formula & symmetry & system & method & remark & result \\
\hline
Al4Ag2MoNb & Pmm2 & point defect Au(Ag) (next to 2 Ag, 6 Al, 2 Mo and 2 Nb), 1 in every 8 substituted & r2SCAN & - & density of electronic states g(E) within roughly 0.4 eV on either side of the Fermi level 0.622 states/eV per atom \\
CaSn$_{2}$Te$_{3}$(100) surface & Immm, #71 & 11.2 Å thick film & HSE06 & - & calculated energy gap 0.71 eV \\
Pt$_{12}$Ni$_{3}$Cu & P4/mmm, #123 & - & PBEsol & - & bulk modulus K 269 GPa \\
Co$_{3}$Cu$_{2}$Al$_{8}$ & Cmmm, #65 & $\mathrm{Fe_{Co}}$ defect (8-fold site), on 1 of 6 sublattice sites & HSE06 & - & density of electronic states g(E) within roughly 0.4 eV on either side of the Fermi level 0.265 states/eV per atom \\
Cu$_{4}$In$_{3}$Sn$_{3}$Sb$_{2}$ & Cm, #8 & - & r2SCAN & - & mean atomic volume 21.9 A^3/atom \\
Ca$_{2}$HfO$_{4}$ & Pbam, #55 & - & r2SCAN & - & a 5.709 Å; b lattice parameter 9.847 Å; lattice parameter c 3.263 Å \\
In$_{2}$GaAs$_{3}$(100) surface & Cmc2$_{1}$, #36 & 8.2 Å thick film & HSE06 & - & calculated energy gap 1.78 eV \\
Sr$_{2}$SeI$_{2}$ & C2/m, #12 & - & r2SCAN+D3(BJ) & - & mean atomic volume 38.7 A^3/atom \\
Tl$_{2}$Cu$_{2}$GeTe$_{4}$(110) surface & Fmm2, #42 & 8.3 Å thick film & r2SCAN & - & surface formation energy 0.18 J/m^2 \\
InGaZnO$_{4}$ & R3m, #160 & $\mathrm{Ir_{Ga}}$ defect, on 1 of 4 sublattice sites & DSH & - & calculated occupied-unoccupied gap 2.764 eV; net spin magnetisation per cell 2 μ_B \\
ZrMoO$_{4}$(110) surface & I4$_{1}$/amd, #141 & 8.8 Å thick film & HISS & - & E$_{vac}$ − E$_{CBM}$ 2.17 eV \\
Hf$_{3}$TiIr$_{2}$Al$_{16}$ & I4mm, #107 & - & TM & - & density of electronic states g(E) within roughly 0.4 eV on either side of the Fermi level 0.394 states/eV per atom \\
Sr$_{2}$GeO$_{4}$ & Ama2, #40 & $\mathrm{Ba_{Sr}}$ defect (15-fold site), on 1 of 8 sublattice sites & GW (G0W0 from r2SCAN) & - & calculated largest E$_{g}$ near the Fermi energy 5.359 eV; calculated occupied-unoccupied gap 5.359 eV \\
fluorite-type CoSi$_{2}$ & - & $\mathrm{Rh_{Si}}$ defect, on 1 of 16 sublattice sites & optB88-vdW & - & substitution energy E$_{sub}$ 0.29 eV \\
LaYAgZn & P4mm & (110) surface, 7.7 Å film & PET-MAD-S 1.6 (machine-learned potential) & - & surface formation energy 0.95 J/m^2 \\
La$_{3}$Cu & P4/mmm, #123 & $\mathrm{Gd_{La}}$ defect (12-fold site), on 1 of 24 sublattice sites & PBEsol & - & a 3.627 Å; lattice parameter c 8.514 Å; average nearest-neighbor distance at the 12-coordinate dopant site 3.614 Å; atomic volume change ΔΩ/Ω$_{0}$ -0.032 % \\
LaPtPdIn(10$\bar{1}$0) surface & P6$_{3}$mc, #186 & 12.0 Å thick film & PBEsol & - & density of electronic states g(E) within roughly 0.2 eV on either side of the Fermi level 0.579 states/eV per atom \\
Ru$_{3}$RhAl$_{4}$ & P4/mmm, #123 & - & PBEsol & - & density of electronic states g(E) within roughly 0.2 eV on either side of the Fermi level 0.608 states/eV per atom; Voigt–Reuss–Hill shear modulus 115.3 GPa; E$_{Hill}$ 294.2 GPa; C11 342.1 GPa; C12 160.2 GPa; C13 151.9 GPa \\
Ti$_{3}$Rh$_{6}$FeCo$_{2}$ & C2/m, #12 & - & PET-OMat-S (machine-learned potential) & not the ground state & v$_{t}$ (polycrystal) 3.058 km s⁻¹; Debye temperature derived from elastic moduli 424.4 K \\
Cs$_{2}$CuAuBr$_{6}$ & I4/mmm, #139 & - & HSE06 & - & calculated energy gap 1.53 eV \\
HgGaTeI & P3m1, #156 & 2D sheet, 2-layer slab & rVV10 & - & electron band mass 0.11 m_0 \\
pašavaite (Pd$_{3}$Pb$_{2}$Te$_{2}$) & - & neutral $\mathrm{V_{Pd}}$ defect (9-fold site), pure-element reservoirs, 28-atom supercell & PBEsol & - & formation energy 0.91 eV \\
ZrTiSe$_{2}$Te$_{2}$ & Pm, #6 & - & LDA & - & density of electronic states g(E) within roughly 0.4 eV on either side of the Fermi level 0.413 states/eV per atom \\
Pd$_{3}$Bi & Pmma, #51 & $\mathrm{P_{Bi}}$ defect (site 2 of 2), on 1 of 8 sublattice sites & r2SCAN+D3(BJ) & - & density of electronic states g(E) within roughly 0.4 eV on either side of the Fermi level 0.477 states/eV per atom \\